Computed values

SiH$_2$I$_2$* dissociation to SiH$_2$I* + I* on the Co/Si termination of CoSi(100), Cp-precovered at 1.9 nm⁻², supercell area of 1.56 nm² | harmonic transition-state theory on r2SCAN+rVV10//rev-vdW-DF2 (remark: the same calculation in rev-vdW-DF2 missed its lab check on clean surfaces' barriers; the barrier may be too high, as the path starts above the reactants' lowest state; the slab's lower magnetic state isn't used) | log₁₀(k_−1/s⁻¹), reverse step, per site with θ = 1 for each reacting adsorbate, T = 300 °C 1.1 | log10 of the reactive sticking coefficient at 300 °C, neglecting site blocking by the layer 0.0
hydroxylated wurtzite ZnO(0001), with 5.6 bridging OH per nm², surface O atom (bonded to H and Zn, and to Sn of the adsorbate; 0.7 Å above the adsorbate-free surface's top heavy atom) beside the adsorbed product of the step O-H* + Sn(OMe)4 → O-Sn(OMe)3* + MeOH, coverage 0.92 per nm² | PBEsol ΔSCF on r2SCAN+rVV10 geometries (remark: its lab check passed, but had no case like this; the slab has an unscreened polarization field; the slab's own field lowers the top's lines by roughly 0.2 eV against the substrate's; the product may have lower forms) | O 1s core ionization energy (relative to the vacuum level of the surface with no adsorbate, calibrated using one experimental peak) 535.20 eV | O 1s BE shift from the substrate signal 1.68 eV
PtF$_6$ + SiH$_2$Cl$_2$ → PtClF$_5$ + SiH$_2$ClF (gas-phase ligand exchange) | transition-state theory with Eckart tunneling on PBE0-D3(BJ)//ωB97X-D3(BJ) (remark: not checked against measurements; in ωB97M-V at 300 °C it's limited by collisions, so only an upper bound; a lower saddle may exist; overstated, as the saddle lies below the reactants; strong spin-orbit coupling is left out) | log10 of the high-pressure-limit rate constant (cm³ molecule⁻¹ s⁻¹) at 100 °C -9.8 | log10 of the high-pressure-limit rate constant (cm³ molecule⁻¹ s⁻¹) at 200 °C -10.3 | log10 of the high-pressure-limit rate constant (cm³ molecule⁻¹ s⁻¹) at 300 °C -10.8 | log10 of the high-pressure-limit rate constant (cm³ molecule⁻¹ s⁻¹) at 400 °C -11.1
zircon-type ZrSiO$_4$, $\mathrm{La_{Zr}}$-$\mathrm{La_{Zr}}$ pair, charge +2, spin 2, about C2 symmetry, nucleus: O with 1 Si at 1.67 Å and 2 Zr at 2.24 to 2.32 Å, 5.67 Å from the atom with the most spin, mean of 2 alike | PBEsol on HSE06 geometries (remark: the defect's images may have set the spin's place) | ¹⁷O isotropic hyperfine coupling constant -8.18 MHz | electron–nuclear dipolar coupling constant T for ¹⁷O (A∥ = A$_{iso}$ + 2T) -12.6 MHz | ¹⁷O quadrupole coupling constant -3.19 MHz | N↑ − N↓ in the atom's Voronoi cell 0.325 electrons
α-quartz silicon dioxide [P3$_2$21], $\mathrm{Mg_{Si}}$-$\mathrm{F_{O}}$ pair, total magnetic moment 1 μB for q = +2 and 0 μB for q = +1 | r2SCAN meta-GGA (remark: it has rearranged away from the named sites; the spin is unsure; one charge would lose its carrier to a band) | generalised configuration coordinate offset ΔQ between the +2 and +1 charge states 2.43 amu^½ Å | maximum displacement of any atom between the q = +2 and q = +1 geometries 0.26 Å
c-elemental silicon, $\mathrm{O_{i}}$-$\mathrm{Zn_{Si}}$ pair, total magnetic moment 1 μB for q = -1 and 0 μB for q = -2 | HISS (remark: the pair isn't bound at some charges; one vibration describes it poorly; from an extrapolated curve; such barriers missed their lab check, and real ones can be far lower) | classical hole capture barrier at charge -2 from the configuration coordinate diagram 1.77 eV
interstitial H in a non-crystalline In-Sn-Zn mixed oxide (In:Sn:Zn = 1:1:1 by moles of metal), 150-atom cell, configuration 5 | HSE06 (relaxed in HSE06) + transition-state theory with r2SCAN prefactors (remark: a learned potential made the glass; the activation energy is too high, to judge by measurements on In-Ga-Zn oxides) | activation energy of the defect's diffusivity at charge +1, 100 to 400 °C 1.38 eV | lg(D$_0$ / cm² s⁻¹), charge state +1, Arrhenius fit over 100–400 °C -0.5
BiSbTe$_3$ [P2/m], $\mathrm{Ca_{Bi}}$ defect, alloy with an ordered atomic arrangement | HSE06 hybrid DFT (remark: this method missed its lab check) | highest stable charge state 0.00 e | minimum stable charge q$_{min}$ -1 e
amorphous phase of In-Ga-Zn-O with 1:1:2 cation stoichiometry, defect-free | r2SCAN with semicore states (remark: such values missed their lab check; a learned potential made the glass) | ¹⁷O NMR quadrupolar coupling C_Q (mean absolute value, averaged over 8 melt-quench models) 3.51 MHz | mean absolute ¹⁷O quadrupolar coupling constant C_Q (minimum of 8 quenched samples) 3.29 MHz | ¹⁷O ⟨abs(C_Q)⟩ (max over 8 quenched cells) 3.67 MHz | 1σ scatter of the mean quadrupole coupling constant magnitude C_Q of ¹⁷O over 8 quenched samples 0.11 MHz | mean size of the quadrupole coupling C_Q of ⁶⁷Zn, mean over 8 quenched samples 23.2 MHz | minimum mean magnitude of the ⁶⁷Zn nuclear quadrupole coupling constant C_Q over 8 quenched samples 20.7 MHz
tungsten monocarbide [P$\bar{6}$m2], free-standing 0.71 nm thick (0001) film, thickness 5 atomic layers, two W-terminated surfaces, plus an ordered top-side N adlayer, areal density 6.8 at./nm² | r2SCAN meta-GGA (remark: not checked against measurements) | E$_{ads}$ per N atom (vs. ½ N$_2$, negative = exothermic, ZPE excluded) -1.94 eV
reaction Al(CH$_3$)I* → AlI* + CH$_3$* on Al/Cu-terminated θ-CuAl$_2$(101) | harmonic transition-state theory on optB88-vdW//rev-vdW-DF2 (remark: the same calculation in rev-vdW-DF2 missed its lab check on barriers) | log10 of the rate constant of the forward reaction in s⁻¹ at 200 °C 3.3 | log10 of the rate constant of the forward reaction in s⁻¹ at 300 °C 4.8 | log10 of the rate constant of the forward reaction in s⁻¹ at 400 °C 5.8 | log₁₀(k_−1/s⁻¹), reverse step, per site with θ = 1 for each reacting adsorbate, T = 300 °C 6.7
OH-terminated α-Al$_2$O$_3$(0001) with 15.3 bridging OH nm⁻², band of the rock of CH3 bonded to Al (the 2nd highest in wavenumber of 3 such; 4 modes per cell) at the reacting site after the step O-SiMe3* + Al2Me6 → O-Al2Me5* + SiMe4 (earlier: SiMe3(NMe2) binds at O-H and loses NMe2 as HNMe2), 1.4 nm² surface cell | DFT (PBEsol) (remark: not checked against measurements; the product may have lower forms; rough, from few k-points) | I$_{IR}$ per cell (in-plane, x + y) 420 km/mol